With DFT (PBEsol), we obtain for NiPt (space group C2/m) a mean atomic volume of 12.9 A^3/atom. Calculations on ZrSe₂ (space group C2/m) with HSE06 hybrid DFT yield an E_form of -1.38 eV atom⁻¹. Calculations on ScVAu4 (space group P4/mmm) with PET-OMat-S (machine-learned potential) yield a frequency of the lowest Γ-point optical mode (negative values denote imaginary frequencies) of 61.82 cm⁻¹. Calculations on P_N (site 3 of 5) in Ga₅AlN₅As (space group Cm) (1 in 15) with DFT (PBEsol) yield a substitution energy E_sub of 1.56 eV. Calculations on Ni₂B (space group I4/mcm) with HSE06 hybrid DFT yield a DOS near EF (about ±0.4 eV) of 0.364 states/eV per atom. Calculations on AgCuNiSn(101̄0) surface (space group R3̄m) (6.3 Å film) with HSE06 hybrid DFT (remark: doubtful: it includes the strain energy of another functional's geometry) yield a surface energy γ of 1.20 J/m2. With mBEEF, we obtain for the (110) surface of Hf2ZrNi (space group P4/mmm) (8.9 Å film) (remark: doubtful: it includes the strain energy of another functional's geometry) a surface energy γ of 1.64 J/m2. With HSE06 hybrid DFT, we obtain for MgCd₅S₂Te₄ (space group Cm) a theoretical widest band gap in the vicinity of the Fermi level of 1.255 eV and a theoretical highest occupied to lowest unoccupied eigenvalue gap of 1.255 eV. With r²SCAN+rVV10, we obtain for Cu_Pd (4-fold site) in Pd₃Te₄ (space group I4₁/amd) (1 in 12) a substitution energy E_sub of 0.55 eV. With WC, we obtain for Bi_Ta (site 3 of 3) in Ta₃Nb₂V₂N₇ (space group P3m1) (16.7% Bi) (remark: doubtful) a total magnetization of the cell of 0.177 Bohr magnetons and a highest spin magnetic moment among all atomic sites of 0.023 Bohr magnetons. With r2SCAN meta-GGA, we obtain for Mn_Rh in RhBiS₂ (space group R3̄m) (25% Mn) an a-axis length of 3.527 Å, a lattice constant c of 24.37 Å, a mean dopant-site bond length (CN = 6) of 2.412 Å and a volume change per atom of 0.392 %. Calculations on a (100)-oriented slab of MoAl (about 8 Å thick, with Pt for the outermost Al) with vdW-DF-cx yield a work function of 3.89 eV. With HSE06+D3, we obtain for a 2D sheet of In₄Se₃S (space group Pm) (1 layer) a theoretical energy band gap of 2.42 eV. Calculations on V_Tl[0] in LiTl₂FeF₆ (space group Fm3̄m) (40-atom cell) with r2SCAN meta-GGA (remark: doubtful: the moment doesn't fit the electron count, so bands are partly filled on this k-mesh) yield a total magnetization of the cell of 19.58 Bohr magnetons and a highest spin magnetic moment among all atomic sites of 4.162 Bohr magnetons. With r2SCAN meta-GGA, we obtain for body-centered cubic V(111) surface (3.4 Å film) a theoretical energy band gap of 0.00 eV. In experiments on bulk V (Im-3m), the band gap is 0 eV (a metal, no gap). With r2SCAN meta-GGA, we obtain for Fe_Zn (site 2 of 2) in MgCd₂Zn₂O₅ (space group Cm) (1 in 6) a substitution energy E_sub of 0.44 eV. Calculations on Au₃Ag₈(100) surface (space group C2/m) (13.1 Å film) with DFT (PBEsol) yield a theoretical energy band gap of 0.00 eV. Calculations on a (001)-oriented slab of WAl (about 12 Å thick ({100} on the underlying cubic axes)) with optB86b-vdW yield a work function of 3.76 eV. Calculations on Ra₂SrPo₃(101̄0) surface (space group P3̄m1) (4.4 Å film) with HISS yield an electron affinity (EA) of 4.04 eV. Calculations on rutile VO₂ with DFT (PBEsol) yield a power reflection coefficient at 589 nm of 17.68 %, a refractive index n (λ = 589 nm) of 2.421, an optical constant k at λ = 589 nm of 0.243, a refractive index n (λ = 193 nm) of 2.147 and an optical constant k at λ = 193 nm of 1.269. When VO2 (P42/mnm) is measured, the refractive index is 2.96 (film, at 633 nm, 341 K, metallic state, at transition). With r²SCAN+rVV10, we obtain for As_Se (site 2 of 2) in NaCrSe₂ (space group R3m) (1 in 14) (remark: doubtful: it includes the strain energy of another functional's geometry) a substitution energy E_sub of 2.08 eV. Calculations on a neutral Zn-on-Mg antisite (next to 2 Zn) in SrMg4Zn (space group Pmma) (24-atom cell, from the pure elements) with DFT (PBEsol) yield a formation energy E_f of 0.04 eV. With MS1, we obtain for InSn₂Te₃(112̄0) surface (space group P3̄m1) (6.6 Å film) (remark: doubtful: it includes the strain energy of another functional's geometry) a surface energy γ of 0.35 J/m2. With PBEsol+DMFT, we obtain for MoMnFeAl (space group F4̄3m) a largest long-lived d-shell local moment in the paramagnetic state of 0.165 Bohr magnetons, a highest instantaneous on-site magnetic moment of the d electrons of 1.860 Bohr magnetons and a mass enhancement m*/m of 1.309.